r2SCAN predicts that the S-doped Σ5 (001) twist grain boundary of fcc Rh (substituting for Rh, 1.38 solute atoms per nm²) has a smallest distance between an sulfur atom and any rhodium atom of 2.21 Å, a Bader charge on the sulfur solute of -0.30 e and a change in grain boundary normal expansion with respect to the clean boundary of 0.00 Å.